Calculations on a V<sub>Ba</sub><sup>×</sup> center in hexagonal BaAlBO<sub>3</sub>F<sub>2</sub> [P-62c, hexagonal] (48-atom cell, from the pure elements) with r2SCAN meta-GGA yield an energy of formation of 12.76 eV.
Calculations on cubic ordered Mg<sub>0.25</sub>Cd<sub>0.75</sub>O [Pm-3m, cubic] with DFT (PBEsol) yield a mean density of states in a window of roughly ±0.4 eV centred on E<sub>F</sub> of 0.029 states/eV per atom.
Calculations on trigonal ordered Ge<sub>0.5</sub>SiSn<sub>0.5</sub>C [P3m1, trigonal] with DFT (PBE) yield a mean density of states in a window of roughly ±0.2 eV centred on E<sub>F</sub> of 0.130 states/eV per atom.
Calculations on a V<sub>S</sub><sup>×</sup> center (next to 1 Cu and 3 Zr) in tetragonal LiCuZr<sub>4</sub>S<sub>8</sub> [I-4m2, tetragonal] (28-atom cell, from the pure elements) with DFT (PBE) yield an energy of formation of 3.88 eV.